At the hybrid DFT (HSE06) level, HgTi2Se4 [C2/m] shows a calculated Eg of 0.0 eV.
According to hybrid DFT (HSE06), CsK4CuAs2 [P63/mmc] has a calculated Eg of 1.1 eV.
According to hybrid DFT (HSE06), IrTeSe2 [P1] has a calculated Eg of 0.4 eV.
According to DFT (r2SCAN), TiNb5Ir2 [P-4m2] has a calculated Eg of 0.0 eV.
At the DFT (r2SCAN) level, Sc12Co6Si [Im-3] shows a calculated Eg of 0.0 eV.
According to hybrid DFT (HSE06), Ra3TiTa2O9 [P-1] has a calculated Eg of 0.7 eV.
At the hybrid DFT (HSE06) level, LaInSn2Br8 [P2/m] shows a calculated Eg of 2.4 eV.
According to hybrid DFT (HSE06), AsN2H6 [P-1] has a calculated Eg of 0.6 eV.